Formula, Symmetry, Case, Method, Remark, Site-exchange energy for two neighboring atoms [eV]
triclinic Hf₃Lu₄O₁₂, P1̄, "Hf and Lu on each other's sites, charge: 0", r2SCAN meta-GGA, -, 0.23
triclinic AuPS₄, P1̄, "P and S on each other's sites, charge: 0", r2SCAN+rVV10, -, 3.58
ThCr2Si2-type BaRu2As2, I4/mmm, "As and Ru on each other's sites, charge: 0", r2SCAN meta-GGA, -, 5.07
triclinic BaF₁₂Sb₂, P1̄, "Ba and Sb on each other's sites, charge: 0", r2SCAN+rVV10, "ends as another defect, in which an exchanged atom lies far from the site that it was given", 8.64
CdI2-type HfSe₂, -, "Hf and Se on each other's sites, charge: 0", r2SCAN+rVV10, "ends as another defect, in which an exchanged atom lies far from the site that it was given", 9.02
rhombohedral CaO₂Sr, R3̄m, "Ca and Sr on each other's sites, charge: 0", r2SCAN meta-GGA, -, 0.10
hexagonal Al₂₃V₄, P6₃/mmc, "Al and V on each other's sites, charge: 0", r2SCAN meta-GGA, -, 1.23
monoclinic As₄Si₂Sr₃, C2/c, "As and Si on each other's sites, charge: 0", r2SCAN+rVV10, -, 2.22
Mg₂Y Laves phase, -, "Mg and Y on each other's sites, charge: 0", r2SCAN meta-GGA, -, 0.82
α-ZnP2O6, C2/c, "O and P on each other's sites, charge: 0", r2SCAN meta-GGA, "ends as another defect, in which an exchanged atom lies far from the site that it was given", 10.82
hexagonal CSi, P6₃mc, "C and Si on each other's sites, charge: 0", r2SCAN meta-GGA, -, 6.02
hexagonal BaGa₄O₇, P6₃/m, "Ba and Ga on each other's sites, charge: 0", r2SCAN meta-GGA, -, 7.86
tetragonal AuCuSn, I4/mmm, "Au and Cu on each other's sites, charge: 0", r2SCAN meta-GGA, -, 0.40
tetragonal B₂Mo₃, P4/mbm, "B and Mo on each other's sites, charge: 0", r2SCAN meta-GGA, -, 7.04
hexagonal Na₆P₄W, P6₃mc, "Na and W on each other's sites, charge: 0", r2SCAN meta-GGA, -, 4.09
hexagonal B₄Ir₃Sc, P6₃/m, "B and Ir on each other's sites, charge: 0", r2SCAN meta-GGA, -, 3.05